[r²SCAN+rVV10] glassy ZrO2, reaction Zr-O + NH3 → Zr-NH2 + H-O of one molecule with one Zr-O bond, for one representative 2.04 Å Zr–O bond, attacked Zr coordinated by 6 O, leaving O by 3 Zr, at 106° and 142° to the breaking bond (remark: a learned potential made the glass; other bonds change too; the molecule splits at another bond first; the attacked bond doesn't fully break): ZPE(products) − ZPE(free reactant molecule) − ZPE(empty glass) = 0.12 eV
[PBEsol] polar orthorhombic (Pca21) HfO2 with Mg on 6.25% of the cation sites and Ta on 12.5% of the cation sites, zero stress, one Hf26Ta4Mg2O64 special quasirandom structure (SQS): direction-averaged clamped-strain static permittivity = 23.5, low-frequency dielectric constant along [100], the long axis, at constant strain = 20.9, clamped static relative permittivity along b = 25.9, static dielectric constant along the polar c axis at fixed strain = 23.6
[r²SCAN with half a core hole] low-density amorphous InGaZnO4 (5.53 g/cm³), O atom (of a hydroxyl; neighbours Zn at 2.12 Å (which has 4 O), In at 2.17 Å (5 O), In at 2.21 Å (6 O); H at 0.986 Å; 0.99 Å from the defect) at interstitial H (charge +1; as a hydroxyl; nearest metals In at 2.5 Å, Zn at 2.6 Å, In at 2.6 Å, Zn at 2.7 Å and Ga at 2.9 Å), broadening = 1 eV, energy calibrated to expt. ZnO peak (remark: not checked against measurements; a learned potential made the glass; includes a lasting rearrangement of the glass): σ_abs at the only O K-edge peak = 1.28 Mb
[HSE06] Ti_Mo point defect in suspended monolayer 2H-MoS2 (remark: not checked against measurements): formation energy of the neutral defect relative to bulk hcp Ti and bulk bcc Mo = -0.01 eV